DFT results

r2SCAN predicts that titanium monoaluminide (space group P4/mmm, tetragonal) (L1₀, constrained uniaxial strain normal to (001), lateral strains zero) (remark: run without spin, though a magnetic state lies lower at the highest stress; past the first instability in r2SCAN) has a deformation energy ΔE at 42% strain in tension of 897.3 meV atom⁻¹. B2GP-PLYP-D3(BJ)//ωB97X-D3(BJ) predicts that the gas-phase dissociative electron attachment e⁻ + GeH3(hmds) → GeH2(hmds) + H⁻ (hmds: bis(trimethylsilyl)amido) (remark: not checked against measurements) has a 0 K thermochemical limit for the reaction of 2.89 eV. LAK on r²SCAN geometries gives an O atom (bonded to 1 In and 2 Ga; to 2 In and 1 Ga without the defect; 3.95 Å from the defect) at an O vacancy (charge 0; the missing O was bonded to 4 In; nearest metals In at 1.7 Å, In at 1.9 Å, In at 2.3 Å, In at 2.4 Å and Ga at 3.5 Å) in non-crystalline In-Ga oxide of metal composition In:Ga = 2:1 (remark: such values missed their lab check; a learned potential made the glass; it may ionize in a larger cell; the sign means little, as η is near 1) a nuclear quadrupole coupling constant C_Q of ¹⁷O of 4.24 MHz. HSE06 on r²SCAN+rVV10 geometries gives rs-GaN with 16.7 cation% Li and 16.7 cation% Ta (unstressed, disorder represented by a single Ga32Li8Ta8N48 quasirandom cell) (remark: the same calculation in r2SCAN+rVV10 missed its lab check) a total energy difference with respect to the wurtzite phase of 307.3 meV per formula unit. HSE06 gives interstitial H in amorphous In-Sn oxide (In:Sn = 5:1) (mean over samples, Fermi level at the conduction band minimum, against ½H2) (remark: a learned potential made the glass; not checked against measurements) a minimum formation energy among the sites for charge +1 of -1.79 eV and a lowest formation energy over sites at charge -1, considering only hydride configurations at -1 of 1.15 eV. RPBE//r²SCAN+rVV10 gives the reaction O-CrO2Cl* + H2O → O-CrO2(OH)* + HCl (co-reactant's ligand exchange; following O-H* + CrO2Cl2 → O-CrO2Cl* + HCl; the grafted Cr is bonded to one O of the surface) on α-cristobalite SiO2(101) with 4.9 single silanols per nm² (1.63 nm² cell) (remark: not checked against measurements) a precursor-state adsorption energy before reaction (negative = bound) of -0.34 eV, a reaction energy with both reactants and products at infinite separation of 0.33 eV, a reaction energy from separated reactants to separated products, best site found of 0.24 eV, an energy of reaction from isolated reactants to adsorbed products, before any product desorbs of 0.28 eV and a desorption energy E_des (gaseous product) of 0.06 eV. r²SCAN ΔSCF gives a metal with a share of the trapped electrons at interstitial H (charge -1; with two electrons trapped on metals) in non-crystalline In-Zn oxide of metal composition In:Zn = 1:2 (remark: not checked against measurements; a learned potential made the glass; without the cell's charged background, about 0.2 eV higher per unit of positive charge; most sites may ionize in a larger cell; most sites include a lasting rearrangement of the glass; most sites are probably less stable than at charge +1) a mean shift in Zn 2p core-electron binding energy (ΔCEBE) across 16 sites where the atom is zinc, measured from that element's average in the defect-free film of -0.04 eV, a Zn 2p binding energy minus its mean value in the defect-free film (minimum over 16 Zn sites) of -0.77 eV and a Zn 2p chemical shift with respect to the average Zn 2p binding energy in the defect-free film, highest of 16 sites where that atom is zinc of 0.52 eV. LAK on r²SCAN geometries gives a Zn atom (bonded to 4 O; 3.38 Å from the defect) at an O vacancy holding one H (charge +1; as H on metal; the missing O was bonded to 1 Ga and 3 Zn; nearest metals Ga at 1.7 Å, Zn at 2.0 Å, Zn at 2.3 Å, Zn at 2.4 Å and Zn at 3.4 Å) in non-crystalline Ga-Zn oxide of metal composition Ga:Zn = 1:5 (remark: such values missed their lab check; a learned potential made the glass) a ⁶⁷Zn C_Q of -13.8 MHz. PBEsol on HSE06 geometries predicts that a titanium dopant on a hafnium site in o-hafnium dioxide (space group Pca2_1, orthorhombic) (charge +1, spin 1/2, about C1 symmetry, nucleus: Ti with 7 O at 1.89 to 2.26 Å, part of the defect, 2.14 Å from the atom with the most spin) (remark: not checked against measurements; a lower, rearranged state exists; the electron may be partly the host's own) has a ⁴⁷Ti quadrupolar coupling constant of 30.3 MHz. r2SCAN gives Zr at a Σ = 5 (001) twist boundary in fcc Rh (Rh substitutional site, 1.1 Å off the boundary plane, 1 solute/0.72 nm²) (remark: this method missed its lab check) an energy change on moving the solute from a substitutional site in bulk Rh to the segregation site of -0.23 eV. RPBE-D3//r²SCAN+rVV10 gives SiH2(NHtBu)2 adsorbed on Si(111), with one Cl on each top Si atom (molecular adsorption, coverage 0.65 nm⁻²) (remark: not checked against measurements) a ΔE_ads (negative means binding) of -0.48 eV. PBEsol predicts that Sn4AuNi2 (space group R-3m, rhombohedral) (remark: not checked against measurements) has a resistivity–mean free path product for transport along a, constant-λ approximation of 10.1 ×10⁻¹⁶ Ω m², a (ρ₀λ)_c, constant mean free path of 21.3 ×10⁻¹⁶ Ω m² and a ρλ averaged over directions at constant λ of 12.3 ×10⁻¹⁶ Ω m². PBEsol gives adsorbed Nb cluster of size n = 4 on Ti(0001) (lowest-lying isomer found, unreacted with the support) (remark: the same calculation in r2SCAN+rVV10 missed its lab check; the program warned about an electronic state; the slab's magnetism may be an artefact) a binding energy per atom relative to isolated adatoms (positive = bound) of 0.87 eV, an energy to remove one atom from the cluster as an isolated adatom of 1.02 eV, an E_form per atom (vs. bulk metal) of 0.72 eV, an average binding energy per atom of the supported cluster, free-atom reference (positive = bound) of 6.98 eV and a fragmentation energy into adsorbed clusters of 2 and 2 atoms of 1.32 eV. r2SCAN gives an O atom (neighbours In at 2.07 Å (which has 4 O), In at 2.16 Å (5 O), In at 2.20 Å (5 O), In at 2.30 Å (4 O); 2.46 Å from the defect) at an O vacancy holding two H (charge 0; as two H on metals; the missing O was bonded to 3 In; nearest metals In at 1.9 Å, In at 2.1 Å, In at 2.3 Å, In at 3.1 Å and Ga at 3.4 Å) in In-Ga-Zn oxide (amorphous, 2:1:1 metal atomic ratio) (remark: not checked against measurements; a learned potential made the glass; with the core hole its sign may differ) an O 1s binding energy shift in the initial-state approximation, relative to the O mean in the pristine film of 0.16 eV and an O 1s binding energy shift in the initial-state approximation, relative to the same atom without the defect of 0.47 eV. DD-PBE0 on HSE06 geometries gives an antimony dopant on a hafnium site in hafnium(IV) silicate (space group I4_1/amd, tetragonal) (charge 0, spin 1/2, about D2d symmetry, nucleus: Si with 4 O at 1.62 Å, 3.01 Å from the atom with the most spin, mean of 2 alike) (remark: this charge is never the stable one) an integrated spin magnetization in the atom's Voronoi volume of 0.004 electrons. RPBE + defect scattering theory gives C at a vacancy of Cu near Cu on Al's site in Al3Cu2 (space group P-3m1, trigonal) (single substitution at one Al site, Wyckoff 2d) (remark: not checked against measurements; may depend on the cell's size) an average residual resistivity per at.% over crystal directions, dilute limit of 31.9 μΩ cm per at.%.